BaSrSnTiO6 (space group F-43m) was studied in hybrid DFT (HSE06) (remark: doubtful: it includes the strain energy of another functional's geometry), where its mixing energy relative to Ba2SnTiO6 and Sr2SnTiO6 in the Fm-3m structure equals 4.762 meV per atom. FeIr2Rh (space group Pmm2, orthorhombic) was studied in DFT (PBEsol) (remark: not the ground state), where its DOS near EF (about ±0.2 eV) equals 1.167 states/eV per atom, its mean carrier speed at the Fermi energy equals 3.379 10⁵ m/s, its spin polarization P close to the Fermi level equals -10.47 %, its isotropic shear modulus μ (Hill approximation) equals 165.1 GPa, its Hill-averaged Young's modulus equals 413.8 GPa and its largest local magnetic moment (spin contribution) equals 2.376 Bohr magnetons. Within hybrid DFT (HSE06), a (0001) slab of Pd2Sc2Sn (space group R-3m, rhombohedral) (9.8 Å thick layer) is found to have an electron work function of 3.08 eV. A (10-10) slab of SiSn (space group P-3m1, trigonal) (hydrogen-terminated film, 14.7 Å thick) was studied in DFT-LDA (remark: doubtful: it includes the strain energy of another functional's geometry), where its surface energy γ relative to the bulk crystal and gas-phase H2 equals 0.184 J/m². C3Nb5Zr2 (space group R-3m, rhombohedral) was studied in r²SCAN+D3(BJ)-ATM, where its DOS near EF (about ±0.4 eV) equals 0.709 states/eV per atom. A (11-20) slab of Cl6CsInV (space group P312, trigonal) (9.8 Å thick layer) was studied in DFT (r2SCAN) (remark: not the ground state; doubtful: the cell's symmetry or starting geometry may have kept it from a lower structure), where its surface energy per unit area equals 0.33 J/m². A Sc_Cu^0 center in CuPdSc (space group Cmcm, orthorhombic) (36-site supercell, all Δμ = 0 relative to the elemental phases) was studied in hybrid DFT (HSE06) (remark: doubtful: it includes the strain energy of another functional's geometry), where its E_f equals -0.28 eV. Within DD-PBE0, a neutral O vacancy (site 1 of 3) in BaSrGa4O8 (space group Imm2) (28-atom cell) is found to have a calculated widest band gap in the vicinity of the Fermi level of 5.267 eV and a calculated E_LUMO − E_HOMO of 5.267 eV. Pb2SeTe (space group Pmmm, orthorhombic) was studied in GFN1-xTB (tight binding), where its atomic volume equals 28.1 Å³/atom. Ag5Al3 (space group R3m, rhombohedral) was studied in DFT (r2SCAN), where its atomic volume equals 16.7 Å³/atom. Within DFT (PBEsol), a V_Fe^0 center in FeO6RuSr2 (space group C2/m, monoclinic) (40-site supercell, all Δμ = 0 relative to the elemental phases) (remark: doubtful) is found to have an E_f of 3.42 eV. The (110) surface of PbClBr (space group Pnma) (7.8 Å film) was studied in SOGGA, where its electron affinity equals 3.38 eV.